According to B3LYP, Ba₃S₂Se (P3̄m1) (in the Pb₃S₂Se lattice) has a calculated lowest direct band-gap energy E_dir of 3.010 eV.
At the DD-RSH-CAM level, thortveitite-type indium germanate (+1.2% shear, axes [100] and [010]) shows a calculated lowest direct band-gap energy E_dir of 5.652 eV. As measured, unstrained In2Ge2O7 (C2/m) has a band gap of 4.43 eV.
At the HSE06 level, CsO₄Br (F4̄3m) (in the CsO₄Cl lattice) shows a calculated lowest direct band-gap energy E_dir of 5.680 eV.
According to SCAN, InAl4P3Bi2 (R3m) (remark: doubtful: the gap is so narrow that the bands may be crossed or inverted) has a calculated lowest direct band-gap energy E_dir of 0.032 eV.
At the HSE06 level, AgAcPH (P4/nmm) (+1.2% shear strain between [100] and [001]) shows a calculated lowest direct band-gap energy E_dir of 0.607 eV.
According to DD-RSH-CAM, In5AlP4As2 (P3m1) has a calculated lowest direct band-gap energy E_dir of 1.255 eV.
According to PBE0, Sn₆Si₃Ge (R3m) (P = 1.5 GPa) has a calculated lowest direct band-gap energy E_dir of 0.858 eV.
At the PBEsol level, LaHfTaO₆ (P4₂nm) shows a calculated lowest direct band-gap energy E_dir of 3.374 eV.